## TiPbO2S (Pmm2, orthorhombic)
MACE-MPA-0 (machine-learned potential) results
remark: doubtful: it includes the strain energy of another functional's geometry
energy of formation: -1.86 eV per atom

## Cu2MnSnO4 (copper manganese tin oxide) (I-42m, tetragonal)
DFT (r2SCAN) results
largest spin moment on one atom: 4.375 μB

## Ti3SiO8 (C2/m)
DFT (PBEsol) results
shortest distance from O to its first shell of neighbours: 1.788 Å
longest distance from O to its first shell of neighbours: 1.979 Å

## Mg3CdO4 (magnesium cadmium oxide) (Pm-3m, cubic), at 4.5 GPa
HSE06@PBE results
calculated smallest direct gap: 5.022 eV

## Hf3NbS8 (hafnium niobium sulfide) (P2/m, monoclinic)
DFT (PBE) results
calculated band gap: 0.00 eV

## ThInTe (thorium indium telluride) (P4/nmm, tetragonal), on the lattice of ThBiTe
DFT (r2SCAN) results
mean distance to the nearest neighbour: 3.264 Å
mean distance from the In site to its 8 nearest neighbours: 3.314 Å

## rock salt MgS
DFT (PBE) results
mean electronic relative permittivity: 5.375
long-wavelength refractive index (mean over directions): 2.318
birefringence (extraordinary less ordinary index): 0.000
experiment: electronic permittivity = 5.1 (rock salt), refractive index = 2.271 (at 589 nm, 298 K)

## TaSi2C3 (P3m1, trigonal)
DFT (PBE) results
volume: 11.8 Å³ per atom

## Nb2AsP (Imm2, orthorhombic), +2% biaxial strain in the (001) plane, other dimensions held
RPBE results
remark: doubtful
density of states within about 0.2 eV of the Fermi level: 0.211 states/eV per atom

## CoNi2Cl6, sheet
DFT (PBEsol) results
energy of formation: -0.64 eV per atom

## HgCdSTe (P3m1, trigonal), -1.2% uniaxial strain along [0001]
hybrid DFT (HSE06) results
calculated smallest direct gap: 0.458 eV

## Cr2FeS2Se2 (C2/m, monoclinic), -1.6% biaxial strain in the (001) plane
DFT (PBE) results
lattice constant a: 12.46 Å
lattice constant b: 3.436 Å
lattice constant c: 6.226 Å
density: 5.321 g/cm³
mean distance to the nearest neighbour: 2.422 Å
shortest distance from Se to its first shell of neighbours: 2.464 Å

## Mg4ZnO5 (magnesium zinc oxide) (I4/m, tetragonal)
DFT (PBE) results
calculated smallest direct gap: 3.638 eV

## defect chalcopyrite CdAl2S4 (I-4), at 6 GPa
DFT (PBEsol) results
hole mass (harmonic mean over directions): 0.494 m_e

## Ti-Co-Bi compound TiCo2Bi (Fm-3m, cubic)
DFT (r2SCAN) results
remark: without LO-TO splitting
top optical phonon: 191 cm⁻¹

## TiAl3O6 (titanium aluminum oxide) (R3, rhombohedral)
DFT (r2SCAN) results
remark: doubtful: it includes the strain energy of another functional's geometry
energy of formation: -3.23 eV per atom